First-principles data

Calculations on the reaction RhCp(CO)2* → Rh(CO)2* + (Cp)* on Rh(111) precovered with 1.3 (Cp) per nm² (periodic surface cell of 1.57 square nanometres) with rev-vdW-DF2 (remark: this method missed its lab check on clean surfaces' barriers; DFT didn't follow the whole path; the clean surface's value is doubtful) yield a transition-state destabilization relative to the clean surface, both energies referenced to the gas (positive = less stable) of 0.04 eV.
Calculations on the reaction Ru(dmbd)(CO)3* → Ru(CH3C(CH)C(CH2)CH3)(CO)3* + H* on Ru(0001) precovered with 5.0 O per nm² (1.59 nm² cell, dmbd: 2,3-dimethylbutadiene) with RPBE//rev-vdW-DF2 (remark: it binds differently on the clean surface) yield a transition-state destabilization relative to the clean surface, both energies referenced to the gas (positive = less stable) of 1.35 eV.
Calculations on the reaction MoOF3* → MoOF2* + F* on Mo(110) precovered with 10.7 O per nm² (1.12 nm² cell) with optB88-vdW//rev-vdW-DF2 (remark: the same calculation in rev-vdW-DF2 missed its lab check on clean surfaces' barriers; the layer has a lower arrangement that the search missed; the layer rearranges into a higher form than its reference, and a lower one may exist; the clean surface was searched harder than the layer) yield a transition-state destabilization relative to the clean surface, both energies referenced to the gas (positive = less stable) of 1.98 eV.
With optB88-vdW//rev-vdW-DF2, we obtain for the reaction Cu(acac)2* → Cu(acac)* + acac* on Al-terminated θ-CuAl2(001) precovered with 1.1 acac per nm² (1.83 nm² cell, acac: acetylacetonate) (remark: the same calculation in rev-vdW-DF2 missed its lab check on clean surfaces' barriers; the barrier may be far too high, as the path may not begin at the reactant's lowest pose; the surface itself rearranges; the clean surface's value is doubtful; it binds differently on the clean surface) a transition-state destabilization relative to the clean surface, both energies referenced to the gas (positive = less stable) of 0.55 eV.